{"formula": "CoPd2PtGe8", "sg": "C2, No. 5", "xc": "r²SCAN", "average nearest-neighbor distance at the 9-coordinate Pt site [Å]": 2.666}